- intermetallic Ta₂Mn₂Ir₃Rh (Fmmm): HSE (remark: doubtful: it relaxed to a cell whose proportions differ from the given one's by over 8%) calculated band gap Eg 0.00 eV
- intermetallic ScTiMn₄ (F4̄3m): WC near-Fermi-level density of states (DOS, window half-width ≈ 0.2 eV) 1.315 states/eV per atom, spin polarisation near the Fermi level 26.40 %, largest single-site spin moment (m_max) 0.329 Bohr magnetons